{"formula": "hexagonal HfMn6Sn6", "sg": "P6/mmm, #191", "xc": "GGA-PBE", "magnetic moment per atom [μB per atom]": 0.98}
{"formula": "RhCo", "sg": "P-6m2", "xc": "GGA-PBEsol", "magnetic moment per atom [μB per atom]": 1.18}
{"formula": "orthorhombic CdN2O10V2", "sg": "Fdd2, #43", "xc": "r²SCAN", "magnetic moment per atom [μB per atom]": 0.13}
{"formula": "tetragonal BaBiMnSb", "sg": "I4/mmm, #139", "xc": "LDA", "magnetic moment per atom [μB per atom]": 0.00}